First-principles data

Co4 Ge4 V3 W1 (space group Pm)
functional: N12
average DOS within approximately ±0.4 eV of the Fermi level: 0.891 states/eV per atom

dizinc pyrophosphate (space group P2₁/c)
functional: r²SCAN
directionally averaged hole effective mass (harmonic mean): 1.875 mₑ
frequency of the highest optical mode at Γ in the computed cell: 1227 cm^-1

Mo2 S7 Te1 W2 (space group P3m1)
functional: B1WC
calculated lowest direct bandgap: 1.970 eV

Au3 Co1 In2 Sn3 (space group P3m1)
functional: HSE06
remark: not the ground state
magnetic moment per atom: 0.26 Bohr magnetons per atom

Ti1 Y1 Zr6 (space group P6̄m2)
functional: r²SCAN
E_form: 0.07 eV/atom

InGaP2 (space group P3m1), +3% biaxial strain in the (0001) plane
functional: GLLB-SC
directionally averaged hole effective mass (harmonic mean): 0.247 mₑ

Co1 Ge1 Pt1 Si1 (space group Pmc2₁)
functional: PET-OMat-S (machine-learned potential)
lowest ω_opt(Γ) (< 0 if imaginary): 71.12 cm^-1

V3Ru2Fe (space group P4/mmm), at 12 GPa
functional: SCAN+rVV10
magnetic moment per atom: 0.29 Bohr magnetons per atom